compound & symmetry & case & theory & calculated E$_{g}$ (direct) [eV] \\
\hline
yttrium scandium indium nitride (YSc$_{2}$InN$_{4}$) & I-4m2 & -0.75% equibiaxial strain in (001) & HSEsol & 1.763 \\